Computed values

Q: What does DFT (r2SCAN) give for Hg4TaCl6 [P-31m, no. 162]?
A: The ρ is 6.92 g/cm³, the ΔE vs. competing phases is 23 meV atom⁻¹, the atomization energy per atom is 2.58 eV/atom and the total density of states (TDOS) at E_F is 0.15 per eV per atom.

Q: What does DFT (r2SCAN) give for Ruddlesden–Popper Sr3Ti2O7 [I4/mmm, no. 139]?
A: The ρ is 5.04 g/cm³, the ΔE vs. competing phases is -2 meV atom⁻¹ and the atomization energy per atom is 6.28 eV/atom.

Q: What does DFT-PBEsol give for NaMgZn3P3 [R3m, no. 160]?
A: The ρ is 3.70 g/cm³.

Task: estimate the DFT (r2SCAN) result for RhPb6 [P4/mmm].
Answer: ρ 11.38 g/cm³, ΔE vs. competing phases 85 meV atom⁻¹, atomization energy per atom 3.18 eV/atom and total density of states (TDOS) at E_F 0.65 per eV per atom

Q: What does r2SCAN+rVV10 give for SrZrV2O8 [C2/m, no. 12]?
A: The ρ is 3.75 g/cm³, the ΔE vs. competing phases is 20 meV atom⁻¹ and the atomization energy per atom is 6.46 eV/atom.

Task: estimate the r2SCAN+D4 result for β-zirconium chloronitride.
Answer: ρ 4.45 g/cm³ and ΔE vs. competing phases -189 meV atom⁻¹

Task: estimate the DFT (r2SCAN) result for HgZn3 [Pnma].
Answer: ρ 9.39 g/cm³, ΔE vs. competing phases 76 meV atom⁻¹, atomization energy per atom 1.13 eV/atom and total density of states (TDOS) at E_F 0.21 per eV per atom

Task: estimate the DFT (r2SCAN) result for KNa2Li(SO4)2 [P3].
Answer: ρ 2.69 g/cm³, ΔE vs. competing phases 10 meV atom⁻¹ and atomization energy per atom 4.38 eV/atom